DFT results

r2SCAN+U run on AlWO4 (C2/m) finished: thermal-conductivity-weighted median phonon mean free path Λ_50 at 300 K (Boltzmann transport, r2SCAN with Hubbard U) = 70.4 nm, average lattice thermal conductivity of the isotopically pure crystal at 300 K (BTE, r2SCAN+U) = 32.59 W/(m K)